Simulation summary

When AlIn2GaTe4 (I222) is calculated with PET-MAD-S 1.6 (machine-learned potential), the highest zone-center phonon frequency of the computed cell is 209.2 cm-1.